Simulation summary

VSn3S6Se2 (P2/m), In substituting for Sn (site 2 of 3), 1 in 6; HSE06+D3(BJ) (remark: doubtful: it includes the strain energy of another functional's geometry); substitution energy 0.47 eV
Ca2Pd3 (#127); DFT-PBEsol; enthalpy of formation -0.57 eV atom⁻¹
CrMnRu2 (#12); DFT-PBEsol; lattice parameter a 5.909 Å; cell length b 5.910 Å; lattice parameter c 2.931 Å; density ρ 10.03 g/cm^3; mean nearest-neighbor separation 2.552 Å; avg. distance from Cr to its 8 NNs 2.552 Å
(0001) V4Mo surface (#166), film 17.4 angstroms in thickness; DFT (LDA); work function Φ 4.09 eV
RbY2TlS4 (P-6m2); hybrid DFT (HSE06); lattice parameter a 4.037 Å; lattice parameter c 15.18 Å; density ρ 4.619 g/cm^3; mean nearest-neighbor separation 2.891 Å; minimum interatomic distance 2.757 Å
Y3CuO (#63), neutral antisite Y on the Cu sublattice, 30 atoms per supercell; DFT (r2SCAN); N(E) within ~0.4 eV of EF 0.750 states/eV per atom
Zr3NbAl12 (#99); r2SCAN+SOC; N(E) within ~0.4 eV of EF 0.275 states/eV per atom
Nb4NiGa (#124); r2SCAN+rVV10; N(E) within ~0.4 eV of EF 0.784 states/eV per atom